Calculations on the reaction (O)2SiHCl* + H2O → (O)2SiH(OH)* + HCl (co-reactant's ligand exchange; following O-H* + SiHCl3 → O-SiHCl2* + HCl and then O-H* + O-SiHCl2* → (O)2SiHCl* + HCl; the grafted Si is bonded to two O of the surface) on a-SiO₂ at a surface coverage of 4.1 OH/nm² (1.45 nm² cell) with rev-vdW-DF2//r2SCAN+rVV10 (remark: not checked against measurements; one patch of a glass that a learned potential made) yield an adsorption energy E_ads of the reactant (negative = exothermic) of -0.55 eV, an overall reaction energy ΔE (isolated reactants → isolated products) of -0.12 eV, a reaction energy from separated reactants to separated products at the most favorable site found of -0.22 eV, an energy change on going from infinitely separated reactants to surface-bound products, before any desorb of -0.45 eV and a ΔE for desorption of the volatile product of 0.33 eV.